Relaxed structures from a DFT study of In substituting for Al at the (211) twin boundary in θ-CuAl2

They can include metastable forms and reference structures, such as a clean host or a free molecule. Learned potentials proposed many of the starting structures, and made any amorphous part.

A periodic cell (Al95Cu48In), relaxed in r2SCAN with the first 24 atoms held:
144
Lattice="6.8402 -4.8015 0 1.689 9.603 0 0 0 28.1067" pbc="T T T"
Cu 1.464 2.077 0.713
Cu 2.308 6.878 0.713
Al 4.456 -0.753 1.02
Al 5.3 4.048 1.02
Al 5.98 -3.622 1.318
Al 6.825 1.18 1.318
Al 1.536 -0.371 1.495
Al 2.381 4.43 1.495
Al 3.8 1.877 1.702
Al 4.644 6.678 1.702
Cu 6.787 -1.255 1.821
Cu 7.631 3.546 1.821
Cu 1.587 2.341 26.371
Cu 2.431 7.142 26.371
Al 5.429 0.671 26.752
Al 6.273 5.473 26.752
Al 0.71 0.084 27.033
Al 1.554 4.885 27.033
Al 2.979 -1.721 27.088
Al 3.823 3.08 27.088
Al 6.177 -1.979 27.387
Al 7.022 2.823 27.387
Cu 3.087 0.707 27.653
Cu 3.932 5.509 27.653
Cu 5.325 0.292 3.054
Cu 6.169 5.094 3.054
Al 1.454 2.053 3.262
Al 2.298 6.853 3.261
Al 5.309 -2.192 3.704
Al 3.005 -0.576 3.671
Al 6.154 2.609 3.704
Al 3.85 4.225 3.671
Al 7.635 -0.091 4.002
Al 8.479 4.71 3.999
Cu 3.804 1.754 4.234
Cu 4.648 6.556 4.233
Cu 2.294 3.212 5.396
Cu 3.139 8.014 5.394
Al 5.3 0.222 5.604
Al 6.142 5.022 5.603
Al 6.799 -2.435 5.919
Al 7.644 2.365 5.92
Al 2.309 0.746 6.049
Al 3.153 5.547 6.048
Al 3.808 -1.897 6.335
Al 4.652 2.903 6.338
Cu 8.487 4.691 6.548
Cu 7.644 -0.11 6.553
Cu 5.301 -3.439 7.713
Cu 6.149 1.363 7.719
Al 2.295 3.147 7.948
Al 3.138 7.947 7.942
Al 6.131 -1.115 8.337
Al 3.803 0.506 8.273
Al 6.974 3.69 8.338
Al 4.645 5.306 8.271
Al 0.807 1.015 8.673
Al 1.662 5.817 8.679
Cu 3.792 -1.965 8.877
Cu 4.638 2.838 8.881
Cu 2.302 -0.52 10.075
Cu 3.152 4.284 10.084
Al 5.286 -3.489 10.241
Al 6.156 1.327 10.244
Al 0.807 3.422 10.535
Al 1.662 8.212 10.526
Al 3.158 1.814 10.709
Al 4.028 6.601 10.725
Al 4.643 -0.776 10.981
Al 5.489 4.014 11.004
Cu 0.793 0.927 11.225
Cu 1.656 5.728 11.241
Cu 6.097 -2.327 12.278
Cu 7.001 2.495 12.294
Al 2.263 -0.685 12.618
Al 3.142 4.158 12.666
Al 4.786 1.712 12.861
Al 7.015 -0.061 12.988
Al 7.874 4.739 12.992
Al 5.561 6.515 13.015
Al 1.475 2.08 13.254
Al 2.389 6.799 13.329
Cu 4.638 -0.734 13.518
Cu 5.473 4.084 13.58
Cu 6.214 -2.083 14.754
Cu 7.078 2.688 14.755
In 3.236 0.839 15.011
Al 4.072 5.543 15.059
Al 1.679 3.596 15.418
Al 2.507 8.402 15.437
Al 6.97 5.155 15.54
Al 6.182 0.355 15.585
Al 3.888 -1.917 15.76
Al 4.818 3.004 15.795
Cu 0.817 1.242 15.945
Cu 1.752 6.034 15.885
Cu 3.211 4.498 17.121
Cu 2.34 -0.307 17.159
Al 6.219 -2.036 17.337
Al 7.093 2.73 17.343
Al 5.537 5.369 17.746
Al 4.689 0.572 17.779
Al 2.359 2.191 17.821
Al 3.223 6.974 17.784
Al 0.035 0.078 18.096
Al 0.903 4.882 18.091
Cu 3.884 -1.761 18.306
Cu 4.732 3.042 18.317
Cu 5.396 -3.21 19.481
Cu 6.249 1.591 19.488
Al 2.394 -0.216 19.689
Al 3.239 4.582 19.683
Al 0.887 2.444 20.026
Al 1.747 7.241 20.008
Al 5.385 -0.746 20.135
Al 6.231 4.057 20.129
Al 3.891 1.9 20.431
Al 4.733 6.7 20.426
Cu 0.051 0.114 20.64
Cu 0.899 4.917 20.642
Cu 2.402 3.447 21.807
Cu 3.245 8.246 21.804
Al 5.405 -3.136 22.033
Al 6.253 1.669 22.037
Al 3.901 -0.497 22.37
Al 1.571 1.118 22.422
Al 4.748 4.305 22.367
Al 2.417 5.921 22.421
Al 6.895 -1.004 22.769
Al 7.74 3.8 22.77
Cu 3.909 1.973 22.972
Cu 4.753 6.774 22.972
Cu 5.399 0.534 24.177
Cu 6.243 5.335 24.177
Al 2.414 3.503 24.332
Al 3.258 8.304 24.331
Al 6.893 -3.393 24.612
Al 7.737 1.409 24.612
Al 4.525 -1.794 24.822
Al 5.37 3.008 24.821
Al 3.069 0.801 25.094
Al 3.914 5.604 25.094
Cu 6.906 -0.911 25.315
Cu 7.751 3.891 25.316

A periodic cell (Al95Cu48In), relaxed in r2SCAN with the first 24 atoms held:
144
Lattice="6.8402 -4.8015 0 1.689 9.603 0 0 0 28.1067" pbc="T T T"
Cu 1.464 2.077 0.713
Cu 2.308 6.878 0.713
Al 4.456 -0.753 1.02
Al 5.3 4.048 1.02
Al 5.98 -3.622 1.318
Al 6.825 1.18 1.318
Al 1.536 -0.371 1.495
Al 2.381 4.43 1.495
Al 3.8 1.877 1.702
Al 4.644 6.678 1.702
Cu 6.787 -1.255 1.821
Cu 7.631 3.546 1.821
Cu 1.587 2.341 26.371
Cu 2.431 7.142 26.371
Al 5.429 0.671 26.752
Al 6.273 5.473 26.752
Al 0.71 0.084 27.033
Al 1.554 4.885 27.033
Al 2.979 -1.721 27.088
Al 3.823 3.08 27.088
Al 6.177 -1.979 27.387
Al 7.022 2.823 27.387
Cu 3.087 0.707 27.653
Cu 3.932 5.509 27.653
Cu 5.326 0.297 3.054
Cu 6.171 5.099 3.054
Al 1.457 2.06 3.263
Al 2.301 6.861 3.263
Al 5.312 -2.186 3.704
Al 3.007 -0.565 3.672
Al 6.155 2.615 3.705
Al 3.851 4.236 3.672
Al 7.636 -0.083 4
Al 8.482 4.718 3.999
Cu 3.807 1.765 4.236
Cu 4.651 6.566 4.234
Cu 2.298 3.228 5.398
Cu 3.143 8.027 5.396
Al 5.305 0.238 5.608
Al 6.148 5.038 5.606
Al 6.805 -2.415 5.921
Al 7.646 2.385 5.919
Al 2.314 0.761 6.052
Al 3.162 5.562 6.055
Al 3.812 -1.881 6.334
Al 4.655 2.92 6.34
Cu 8.493 4.711 6.55
Cu 7.651 -0.086 6.552
Cu 5.308 -3.413 7.715
Cu 6.154 1.387 7.722
Al 3.151 7.971 7.946
Al 2.305 3.177 7.953
Al 6.138 -1.087 8.337
Al 3.808 0.534 8.278
Al 6.974 3.717 8.332
Al 4.655 5.335 8.284
Al 0.821 1.041 8.662
Al 1.666 5.84 8.683
Cu 3.802 -1.935 8.879
Cu 4.644 2.864 8.886
Cu 2.319 -0.493 10.091
Cu 3.165 4.317 10.096
Al 5.301 -3.447 10.244
Al 6.156 1.351 10.252
Al 0.828 3.478 10.533
Al 1.672 8.237 10.503
Al 3.216 1.84 10.741
Al 4.048 6.639 10.737
Al 4.659 -0.747 10.998
Al 5.494 4.037 11.013
Cu 0.841 1.014 11.183
Cu 1.669 5.777 11.249
Cu 6.141 -2.232 12.28
Cu 6.965 2.486 12.304
Al 2.352 -0.602 12.645
Al 3.164 4.219 12.669
Al 7.059 -0.013 13.042
Al 4.734 1.745 13.049
Al 5.54 6.58 13.043
In 7.967 4.812 13.14
Al 1.626 2.082 13.263
Al 2.428 6.816 13.333
Cu 4.648 -0.684 13.603
Cu 5.441 4.101 13.623
Cu 6.207 -2.145 14.755
Cu 7.015 2.619 14.776
Al 3.219 0.743 15.072
Al 4.086 5.552 15.107
Al 1.667 3.548 15.433
Al 2.506 8.314 15.515
Al 6.109 0.306 15.579
Al 6.932 5.099 15.689
Al 3.888 -1.882 15.765
Al 4.711 2.902 15.775
Cu 0.867 1.176 15.868
Cu 1.715 5.976 15.876
Cu 2.361 -0.321 17.126
Cu 3.187 4.469 17.127
Al 6.217 -2.108 17.323
Al 7.058 2.688 17.334
Al 4.669 0.549 17.761
Al 2.357 2.146 17.784
Al 5.473 5.357 17.815
Al 3.202 6.946 17.811
Al 0.042 0.039 18.096
Al 0.874 4.834 18.085
Cu 3.877 -1.778 18.317
Cu 4.714 3.016 18.318
Cu 5.393 -3.235 19.481
Cu 6.234 1.562 19.477
Al 2.387 -0.239 19.685
Al 3.224 4.559 19.686
Al 0.889 2.416 20.009
Al 1.728 7.218 20.016
Al 5.376 -0.77 20.132
Al 6.219 4.028 20.142
Al 3.879 1.875 20.43
Al 4.725 6.678 20.432
Cu 0.043 0.09 20.638
Cu 0.886 4.89 20.636
Cu 2.392 3.425 21.802
Cu 3.237 8.227 21.803
Al 5.4 -3.154 22.031
Al 6.244 1.647 22.03
Al 3.896 -0.511 22.369
Al 1.565 1.099 22.42
Al 4.739 4.29 22.371
Al 2.409 5.899 22.419
Al 6.886 -1.02 22.769
Al 7.731 3.78 22.769
Cu 3.903 1.959 22.972
Cu 4.748 6.761 22.972
Cu 5.395 0.524 24.177
Cu 6.24 5.325 24.177
Al 2.411 3.496 24.328
Al 3.255 8.297 24.328
Al 6.89 -3.399 24.613
Al 7.735 1.403 24.612
Al 4.523 -1.803 24.82
Al 5.366 2.998 24.82
Al 3.066 0.795 25.096
Al 3.91 5.596 25.096
Cu 6.904 -0.916 25.314
Cu 7.748 3.886 25.315

A periodic cell (Al95Cu48In), relaxed in r2SCAN with the first 24 atoms held:
144
Lattice="6.8402 -4.8015 0 1.689 9.603 0 0 0 28.1067" pbc="T T T"
Cu 1.464 2.077 0.713
Cu 2.308 6.878 0.713
Al 4.456 -0.753 1.02
Al 5.3 4.048 1.02
Al 5.98 -3.622 1.318
Al 6.825 1.18 1.318
Al 1.536 -0.371 1.495
Al 2.381 4.43 1.495
Al 3.8 1.877 1.702
Al 4.644 6.678 1.702
Cu 6.787 -1.255 1.821
Cu 7.631 3.546 1.821
Cu 1.587 2.341 26.371
Cu 2.431 7.142 26.371
Al 5.429 0.671 26.752
Al 6.273 5.473 26.752
Al 0.71 0.084 27.033
Al 1.554 4.885 27.033
Al 2.979 -1.721 27.088
Al 3.823 3.08 27.088
Al 6.177 -1.979 27.387
Al 7.022 2.823 27.387
Cu 3.087 0.707 27.653
Cu 3.932 5.509 27.653
Cu 5.324 0.29 3.055
Cu 6.169 5.091 3.055
Al 1.452 2.047 3.261
Al 2.297 6.849 3.262
Al 5.309 -2.195 3.705
Al 3.002 -0.581 3.673
Al 6.153 2.607 3.705
Al 3.847 4.22 3.672
Al 7.633 -0.096 4.004
Al 8.479 4.706 4.003
Cu 3.802 1.749 4.235
Cu 4.647 6.55 4.236
Cu 2.291 3.204 5.396
Cu 3.136 8.005 5.397
Al 5.295 0.211 5.605
Al 6.14 5.014 5.605
Al 6.795 -2.447 5.922
Al 7.641 2.354 5.921
Al 2.306 0.737 6.051
Al 3.15 5.539 6.051
Al 3.805 -1.907 6.342
Al 4.649 2.893 6.34
Cu 7.639 -0.123 6.553
Cu 8.485 4.68 6.553
Cu 5.296 -3.453 7.72
Cu 6.142 1.349 7.719
Al 2.288 3.128 7.947
Al 3.135 7.932 7.948
Al 6.125 -1.128 8.339
Al 3.795 0.489 8.278
Al 6.968 3.674 8.335
Al 4.639 5.291 8.278
Al 0.804 0.997 8.681
Al 1.653 5.797 8.677
Cu 3.788 -1.98 8.885
Cu 4.632 2.82 8.882
Cu 2.301 -0.537 10.09
Cu 3.145 4.259 10.088
Al 6.129 1.292 10.244
Al 5.286 -3.5 10.251
Al 0.806 3.388 10.528
Al 1.657 8.19 10.517
Al 3.174 1.789 10.737
Al 4.017 6.589 10.729
Al 4.632 -0.811 11.008
Al 5.475 3.994 11.003
Cu 0.795 0.91 11.231
Cu 1.642 5.702 11.226
Cu 6.117 -2.34 12.298
Cu 6.963 2.458 12.268
Al 2.278 -0.663 12.664
Al 3.118 4.12 12.673
Al 7.828 4.713 12.93
Al 7.007 -0.079 12.964
Al 4.733 1.722 13
Al 5.565 6.527 12.991
Al 1.521 1.976 13.309
Al 2.389 6.775 13.285
Cu 4.618 -0.702 13.567
Cu 5.456 4.098 13.569
Cu 6.249 -2.048 14.743
Cu 7.101 2.73 14.684
Al 3.243 0.755 15.04
Al 4.117 5.565 15.055
Al 1.733 3.624 15.348
Al 2.62 8.45 15.282
Al 6.156 0.381 15.521
Al 7.003 5.233 15.479
Al 3.906 -1.856 15.736
Al 4.707 2.923 15.712
Cu 1.797 6.049 15.785
Cu 0.916 1.273 15.853
Cu 2.38 -0.279 17.09
Cu 3.221 4.533 17.097
Al 6.229 -2.013 17.293
In 7.157 2.843 17.338
Al 4.693 0.593 17.727
Al 5.538 5.412 17.721
Al 2.383 2.211 17.752
Al 3.26 7.005 17.752
Al 0.159 0.253 18.091
Al 0.914 4.854 18.077
Cu 3.897 -1.732 18.289
Cu 4.692 3.064 18.322
Cu 5.399 -3.191 19.465
Cu 6.225 1.594 19.508
Al 2.409 -0.209 19.676
Al 3.242 4.615 19.675
Al 0.908 2.455 19.999
Al 1.769 7.243 20.029
Al 5.387 -0.732 20.118
Al 6.21 4.085 20.156
Al 3.883 1.91 20.425
Al 4.741 6.722 20.416
Cu 0.054 0.124 20.624
Cu 0.904 4.926 20.629
Cu 2.404 3.457 21.799
Cu 3.251 8.262 21.802
Al 5.41 -3.123 22.023
Al 6.256 1.681 22.037
Al 3.908 -0.488 22.363
Al 1.573 1.13 22.41
Al 4.741 4.315 22.384
Al 2.419 5.929 22.426
Al 6.899 -0.992 22.764
Al 7.745 3.813 22.766
Cu 3.909 1.98 22.97
Cu 4.757 6.786 22.968
Cu 5.4 0.54 24.175
Cu 6.248 5.346 24.176
Al 2.413 3.506 24.331
Al 3.259 8.312 24.332
Al 6.897 -3.39 24.608
Al 7.738 1.412 24.613
Al 4.527 -1.787 24.82
Al 5.371 3.014 24.822
Al 3.071 0.807 25.093
Al 3.916 5.609 25.091
Cu 6.907 -0.909 25.314
Cu 7.751 3.894 25.315

A periodic cell (Al95Cu48In), relaxed in r2SCAN with the first 24 atoms held:
144
Lattice="6.8402 -4.8015 0 1.689 9.603 0 0 0 28.1067" pbc="T T T"
Cu 1.464 2.077 0.713
Cu 2.308 6.878 0.713
Al 4.456 -0.753 1.02
Al 5.3 4.048 1.02
Al 5.98 -3.622 1.318
Al 6.825 1.18 1.318
Al 1.536 -0.371 1.495
Al 2.381 4.43 1.495
Al 3.8 1.877 1.702
Al 4.644 6.678 1.702
Cu 6.787 -1.255 1.821
Cu 7.631 3.546 1.821
Cu 1.587 2.341 26.371
Cu 2.431 7.142 26.371
Al 5.429 0.671 26.752
Al 6.273 5.473 26.752
Al 0.71 0.084 27.033
Al 1.554 4.885 27.033
Al 2.979 -1.721 27.088
Al 3.823 3.08 27.088
Al 6.177 -1.979 27.387
Al 7.022 2.823 27.387
Cu 3.087 0.707 27.653
Cu 3.932 5.509 27.653
Cu 5.325 0.29 3.055
Cu 6.169 5.092 3.055
Al 1.452 2.049 3.261
Al 2.298 6.85 3.262
Al 5.31 -2.194 3.707
Al 3.003 -0.579 3.672
Al 6.154 2.606 3.705
Al 3.849 4.222 3.671
Al 7.632 -0.095 4.004
Al 8.479 4.708 4.002
Cu 3.803 1.75 4.234
Cu 4.649 6.555 4.234
Cu 2.289 3.205 5.394
Cu 3.137 8.01 5.397
Al 5.297 0.217 5.608
Al 6.141 5.017 5.604
Al 6.795 -2.444 5.93
Al 7.64 2.354 5.92
Al 3.137 5.543 6.031
Al 2.31 0.74 6.052
Al 3.802 -1.901 6.347
Al 4.649 2.897 6.338
Cu 7.637 -0.119 6.559
Cu 8.488 4.686 6.553
Cu 5.291 -3.452 7.723
Cu 6.144 1.349 7.735
Al 2.28 3.13 7.943
Al 3.133 7.941 7.957
Al 4.612 5.306 8.242
Al 6.128 -1.122 8.349
Al 3.788 0.492 8.287
Al 6.987 3.668 8.317
Al 0.82 0.997 8.687
Al 1.649 5.816 8.691
Cu 3.779 -1.969 8.896
Cu 4.61 2.812 8.863
Cu 2.301 -0.52 10.114
Cu 3.095 4.262 10.072
Al 5.389 -3.344 10.223
Al 6.143 1.265 10.273
Al 0.796 3.398 10.567
Al 1.668 8.194 10.559
Al 3.999 6.633 10.748
Al 3.169 1.795 10.761
In 5.541 4.098 11.019
Al 4.62 -0.787 11.059
Cu 0.793 0.912 11.277
Cu 1.654 5.711 11.271
Cu 6.112 -2.335 12.35
Cu 7 2.427 12.377
Al 2.287 -0.647 12.709
Al 3.092 4.122 12.745
Al 7.004 -0.084 13.009
Al 4.73 1.73 13.066
Al 7.909 4.705 13.074
Al 5.566 6.553 13.095
Al 2.409 6.786 13.345
Al 1.521 1.981 13.358
Cu 4.618 -0.692 13.627
Cu 5.473 4.107 13.678
Cu 6.226 -2.078 14.794
Cu 7.087 2.723 14.809
Al 3.243 0.762 15.1
Al 4.088 5.561 15.111
Al 1.711 3.622 15.402
Al 2.569 8.416 15.41
Al 6.165 0.374 15.574
Al 7.001 5.178 15.592
Al 3.896 -1.866 15.787
Al 4.741 2.92 15.792
Cu 0.907 1.253 15.891
Cu 1.76 6.056 15.903
Cu 2.374 -0.282 17.137
Cu 3.215 4.513 17.14
Al 6.244 -2.043 17.341
Al 7.092 2.758 17.349
Al 4.698 0.585 17.755
Al 2.386 2.197 17.783
Al 5.535 5.387 17.766
Al 3.232 7 17.792
Al 0.064 0.099 18.088
Al 0.906 4.895 18.089
Cu 3.894 -1.744 18.32
Cu 4.739 3.056 18.322
Cu 5.408 -3.199 19.482
Cu 6.252 1.601 19.483
Al 2.401 -0.207 19.689
Al 3.244 4.593 19.69
Al 0.905 2.45 20.008
Al 1.748 7.252 20.009
Al 5.392 -0.734 20.134
Al 6.238 4.067 20.136
Al 3.895 1.909 20.428
Al 4.739 6.711 20.427
Cu 0.059 0.124 20.637
Cu 0.903 4.924 20.638
Cu 2.403 3.452 21.804
Cu 3.248 8.255 21.803
Al 5.411 -3.127 22.033
Al 6.255 1.674 22.033
Al 3.905 -0.491 22.368
Al 1.574 1.126 22.42
Al 4.749 4.311 22.369
Al 2.418 5.927 22.42
Al 6.898 -0.996 22.768
Al 7.742 3.806 22.767
Cu 3.911 1.979 22.971
Cu 4.756 6.781 22.97
Cu 5.4 0.539 24.176
Cu 6.245 5.34 24.176
Al 2.414 3.506 24.332
Al 3.259 8.308 24.332
Al 6.894 -3.39 24.611
Al 7.739 1.411 24.611
Al 4.527 -1.789 24.821
Al 5.371 3.012 24.821
Al 3.071 0.805 25.093
Al 3.915 5.607 25.093
Cu 6.906 -0.909 25.315
Cu 7.751 3.893 25.315

A periodic cell (Al95Cu48In), relaxed in r2SCAN with the first 24 atoms held:
144
Lattice="6.8402 -4.8015 0 1.689 9.603 0 0 0 28.1067" pbc="T T T"
Cu 1.464 2.077 0.713
Cu 2.308 6.878 0.713
Al 4.456 -0.753 1.02
Al 5.3 4.048 1.02
Al 5.98 -3.622 1.318
Al 6.825 1.18 1.318
Al 1.536 -0.371 1.495
Al 2.381 4.43 1.495
Al 3.8 1.877 1.702
Al 4.644 6.678 1.702
Cu 6.787 -1.255 1.821
Cu 7.631 3.546 1.821
Cu 1.587 2.341 26.371
Cu 2.431 7.142 26.371
Al 5.429 0.671 26.752
Al 6.273 5.473 26.752
Al 0.71 0.084 27.033
Al 1.554 4.885 27.033
Al 2.979 -1.721 27.088
Al 3.823 3.08 27.088
Al 6.177 -1.979 27.387
Al 7.022 2.823 27.387
Cu 3.087 0.707 27.653
Cu 3.932 5.509 27.653
Cu 5.325 0.288 3.055
Cu 6.169 5.089 3.055
Al 1.453 2.045 3.261
Al 2.297 6.846 3.261
Al 5.309 -2.197 3.706
Al 3.003 -0.585 3.672
Al 6.153 2.604 3.706
Al 3.847 4.217 3.672
Al 7.634 -0.098 4.004
Al 8.479 4.703 4.003
Cu 3.803 1.745 4.236
Cu 4.647 6.546 4.234
Cu 2.292 3.2 5.396
Cu 3.136 8 5.395
Al 5.296 0.207 5.606
Al 6.139 5.007 5.604
Al 6.797 -2.453 5.923
Al 7.639 2.349 5.924
Al 2.305 0.732 6.05
Al 3.151 5.534 6.051
Al 3.804 -1.914 6.339
Al 4.65 2.888 6.343
Cu 7.64 -0.127 6.554
Cu 8.483 4.672 6.551
Cu 5.297 -3.46 7.717
Cu 6.141 1.34 7.724
Al 2.29 3.122 7.945
Al 3.134 7.921 7.945
Al 6.129 -1.137 8.341
Al 3.794 0.48 8.275
Al 6.97 3.667 8.339
Al 4.641 5.283 8.276
Al 0.808 0.987 8.67
Al 1.647 5.794 8.683
Cu 3.789 -1.989 8.883
Cu 4.633 2.813 8.889
Cu 2.301 -0.554 10.086
Cu 3.142 4.26 10.079
Al 5.281 -3.512 10.247
Al 6.125 1.297 10.257
Al 0.813 3.374 10.527
Al 1.644 8.175 10.534
Al 3.168 1.777 10.725
Al 4.02 6.58 10.738
Al 4.626 -0.821 11.011
Al 5.484 3.99 11.011
Cu 0.776 0.876 11.205
Cu 1.639 5.71 11.237
Cu 6.122 -2.362 12.292
Cu 6.951 2.46 12.314
Al 3.149 4.149 12.615
Al 2.265 -0.722 12.666
Al 6.882 -0.057 12.849
Al 4.685 1.734 13.016
Al 7.845 4.714 12.983
Al 5.575 6.505 13.011
Al 1.552 1.903 13.235
Al 2.355 6.754 13.335
Cu 4.598 -0.721 13.582
Cu 5.459 4.088 13.598
Cu 6.179 -2.15 14.741
Cu 7.104 2.732 14.768
Al 3.237 0.739 15.059
Al 4.127 5.587 15.096
In 1.787 3.651 15.236
Al 2.613 8.425 15.346
Al 6.132 0.39 15.491
Al 7.005 5.152 15.561
Al 3.909 -1.859 15.769
Al 4.786 2.927 15.777
Cu 0.883 1.22 15.897
Cu 1.787 6.138 15.949
Cu 2.389 -0.268 17.124
Cu 3.254 4.559 17.172
Al 6.242 -2.039 17.325
Al 7.101 2.774 17.349
Al 4.726 0.587 17.726
Al 2.399 2.193 17.809
Al 5.56 5.397 17.751
Al 3.246 7.031 17.804
Al 0.072 0.105 18.088
Al 0.907 4.907 18.092
Cu 3.904 -1.732 18.308
Cu 4.748 3.056 18.308
Cu 5.41 -3.19 19.478
Cu 6.255 1.61 19.482
Al 2.406 -0.2 19.683
Al 3.253 4.599 19.696
Al 0.9 2.463 20.011
Al 1.749 7.264 20.016
Al 5.397 -0.723 20.123
Al 6.241 4.077 20.128
Al 3.901 1.915 20.425
Al 4.745 6.724 20.422
Cu 0.063 0.136 20.637
Cu 0.907 4.935 20.64
Cu 2.407 3.459 21.803
Cu 3.252 8.265 21.803
Al 5.413 -3.119 22.031
Al 6.257 1.681 22.034
Al 3.91 -0.485 22.362
Al 1.573 1.135 22.423
Al 4.752 4.316 22.364
Al 2.421 5.936 22.421
Al 6.901 -0.99 22.767
Al 7.745 3.813 22.765
Cu 3.913 1.983 22.969
Cu 4.758 6.787 22.968
Cu 5.401 0.542 24.175
Cu 6.245 5.344 24.173
Al 2.415 3.509 24.332
Al 3.259 8.31 24.332
Al 6.894 -3.388 24.612
Al 7.74 1.414 24.611
Al 4.527 -1.786 24.82
Al 5.372 3.016 24.82
Al 3.072 0.809 25.092
Al 3.916 5.611 25.092
Cu 6.907 -0.906 25.315
Cu 7.75 3.895 25.315

A slab (Al95Cu48In), relaxed in r2SCAN with the first 24 atoms held:
144
Lattice="6.8402 -4.8015 0 1.689 9.603 0 0 0 39.64" pbc="T T F"
Cu 1.571 2.317 17.955
Cu 2.416 7.118 17.955
Al 5.417 0.649 18.338
Al 6.262 5.45 18.338
Al 0.703 0.057 18.611
Al 1.547 4.858 18.611
Al 2.96 -1.743 18.666
Al 3.805 3.059 18.666
Al 6.166 -2.003 18.966
Al 7.01 2.799 18.966
Cu 3.075 0.682 19.226
Cu 3.92 5.484 19.226
Cu 1.445 2.041 20.403
Cu 2.289 6.843 20.403
Al 4.431 -0.789 20.708
Al 5.276 4.013 20.708
Al 5.963 -3.666 20.989
Al 6.808 1.135 20.989
Al 1.511 -0.405 21.178
Al 2.356 4.396 21.178
Al 3.778 1.839 21.382
Al 4.623 6.64 21.382
Cu 6.763 -1.296 21.505
Cu 7.607 3.505 21.505
Cu 6.272 -1.974 6.477
Cu 7.117 2.827 6.476
Al 3.36 1.128 6.886
Al 4.204 5.929 6.883
Al 6.203 0.476 6.981
Al 7.048 5.277 6.98
Al 1.706 3.534 7.053
Al 2.551 8.336 7.052
Al 4.052 -1.525 7.245
Al 4.897 3.278 7.244
Cu 0.912 1.219 7.472
Cu 1.756 6.021 7.471
Cu 2.39 -0.259 8.72
Cu 3.235 4.543 8.72
Al 6.266 -2.083 8.968
Al 7.111 2.719 8.967
Al 4.766 0.568 9.3
Al 5.61 5.37 9.3
Al 2.396 2.202 9.425
Al 3.24 7.003 9.424
Al 0.069 0.074 9.654
Al 0.913 4.876 9.654
Cu 3.916 -1.747 9.847
Cu 4.761 3.055 9.846
Cu 5.396 -3.219 11.071
Cu 6.241 1.583 11.071
Al 2.409 -0.238 11.269
Al 3.253 4.564 11.268
Al 0.891 2.426 11.591
Al 1.736 7.227 11.591
Al 5.387 -0.747 11.686
Al 6.231 4.054 11.686
Al 3.903 1.904 11.991
Al 4.747 6.706 11.992
Cu 0.053 0.095 12.217
Cu 0.898 4.897 12.217
Cu 2.398 3.427 13.382
Cu 3.242 8.228 13.382
Al 5.399 -3.161 13.615
Al 6.243 1.64 13.615
Al 3.896 -0.515 13.931
Al 4.74 4.286 13.931
Al 1.566 1.103 13.999
Al 2.41 5.905 13.999
Al 6.889 -1.027 14.344
Al 7.733 3.774 14.344
Cu 3.903 1.956 14.551
Cu 4.748 6.757 14.551
Cu 5.386 0.509 15.749
Cu 6.232 5.311 15.749
Al 2.401 3.473 15.912
Al 3.246 8.274 15.912
Al 6.879 -3.412 16.191
Al 7.723 1.39 16.192
Al 4.513 -1.815 16.405
Al 5.358 2.987 16.405
Al 3.059 0.781 16.673
Al 3.904 5.583 16.672
Cu 6.894 -0.93 16.895
Cu 7.739 3.871 16.895
Cu 5.306 0.254 22.737
Cu 6.15 5.056 22.738
Al 1.435 2.01 22.946
Al 2.28 6.812 22.946
Al 5.287 -2.232 23.384
Al 2.982 -0.617 23.352
Al 6.132 2.569 23.385
Al 3.827 4.185 23.354
Al 7.614 -0.129 23.689
Al 8.458 4.67 23.689
Cu 3.783 1.71 23.92
Cu 4.627 6.512 23.923
Cu 2.274 3.172 25.08
Cu 3.118 7.975 25.081
Al 5.282 0.172 25.292
Al 6.125 4.973 25.291
Al 6.776 -2.48 25.614
Al 7.619 2.321 25.614
Al 2.282 0.706 25.734
Al 3.124 5.508 25.735
Al 3.785 -1.95 26.025
Al 4.629 2.847 26.024
Cu 7.619 -0.155 26.241
Cu 8.465 4.645 26.241
Cu 5.282 -3.491 27.413
Cu 6.125 1.311 27.418
Al 2.278 3.119 27.641
Al 3.127 7.928 27.645
Al 3.774 0.469 27.967
Al 6.961 3.642 28.048
Al 4.622 5.269 27.962
Al 6.123 -1.161 28.05
Al 0.788 0.981 28.374
Al 1.634 5.779 28.369
Cu 3.78 -2.004 28.562
Cu 4.617 2.794 28.565
Cu 2.292 -0.529 29.786
Cu 3.138 4.267 29.782
Al 5.302 -3.517 29.976
Al 6.135 1.287 29.978
Al 0.779 3.405 30.239
Al 1.629 8.222 30.223
Al 3.987 6.587 30.331
Al 3.132 1.793 30.364
Al 4.645 -0.87 30.66
Al 5.503 3.933 30.65
Cu 0.784 0.976 30.923
Cu 1.613 5.734 30.924
Cu 6.093 -2.378 32.147
Cu 6.995 2.447 32.151
Al 2.402 -0.376 32.368
Al 3.296 4.473 32.354
Al 6.879 -0.037 32.565
Al 4.631 1.674 32.619
Al 7.814 4.745 32.611
Al 5.409 6.487 32.658
Al 2.568 7.097 32.773
Cu 5.514 4.045 33.145
Cu 4.625 -0.767 33.155
In 1.689 2.265 33.319
